Computed values

Crystal	Case	Theory	Remark	Passivation reaction energy (negative if exothermic) exchanging atoms with graphite and H2 molecules (Fermi level at mid-gap of Si) [eV]	Energy change on passivation by CH4, giving off 1/2 H2, with the Fermi level at the centre of the silicon band gap (negative if energy is released) [eV]
Si_2O≡Si• dangling bond with added CH3, near the HfO2/Si(001) interface	0.5 Å beneath the top (001) surface of Si in contact with HfO2, interface 1	HISS	one site in one model; the site was built around H, so may be tight; a lower structure may be missing; not checked against measurements	-1.89	-0.44